Computed values

Calculations on Ca4P2O(110) (I4/mmm) with a ZrO2(101) (P4_2/nmc) overlayer with r2SCAN+rVV10 yield a work of separation W_sep of 0.682 J m⁻², a smallest cross-interface atomic separation of 2.31 Å and a dipole-induced potential shift at the interface of 1.06 eV.
With r2SCAN+rVV10, we obtain for LaTaO4(001) (P2_1/c) with a TiC(100) (Fm-3m) overlayer (remark: this method failed a lab check: work of separation) a work of separation W_sep of 0.757 J m⁻².
Calculations on InSb(110) (F-43m) with a CaSc2O4(001) (Pnma) overlayer with r2SCAN+rVV10 yield a work of separation W_sep of 0.619 J m⁻², a smallest cross-interface atomic separation of 2.16 Å and a dipole-induced potential shift at the interface of -0.540 eV.
With r2SCAN+rVV10, we obtain for BaO2(001) (I4/mmm) with a WSi2(110) (I4/mmm) overlayer (remark: this method failed a lab check: work of separation) a work of separation W_sep of 2.22 J m⁻².
With r2SCAN+rVV10, we obtain for I4/mmm In(110) on Pm-3m YMg(110), fit 4 a work of separation W_sep of 2.02 J m⁻², a smallest cross-interface atomic separation of 3.01 Å and an interfacial contact potential of 0.386 eV.
Calculations on Ru(0001) (P6_3/mmc) with a Rh2P(111) (Fm-3m) overlayer with r2SCAN+rVV10 yield a work of separation W_sep of 3.50 J m⁻², a smallest cross-interface atomic separation of 2.42 Å and an interfacial contact potential of -0.364 eV.
Calculations on KAgO(110) (I4/mmm) with a Te2O5(001) (P2_1) overlayer with r2SCAN+rVV10 yield a work of separation W_sep of 0.430 J m⁻² and a smallest cross-interface atomic separation of 2.48 Å.
With r2SCAN+rVV10, we obtain for ZnO(10-10) (P6_3mc) with a PdF4(010) (Fdd2) overlayer a work of separation W_sep of 1.37 J m⁻², a smallest cross-interface atomic separation of 1.95 Å and a dipole-induced potential shift at the interface of 4.28 eV.